DFT results

Formula  Symmetry  Method  Result
Sb3 Tm5  Pnma  r²SCAN+rVV10  average imaginary part of the interband relative permittivity (800–2500 nm) 27
Na6PdCl8  Fm-3m  r2SCAN  average spin moment per Pd atom including induced moments 2 μ_B